DFT results

* InAlNSb (No. 8), -2% biaxial strain in the (010) plane: DFT-PBEsol a 16.70 Å, b-axis lattice constant 3.268 Å, lattice parameter c 5.674 Å, crystal density 6.055 g/cm3, nearest-neighbor distance averaged over all atoms 2.165 Å, shortest center-to-vertex distance in the Al coordination polyhedron 1.844 Å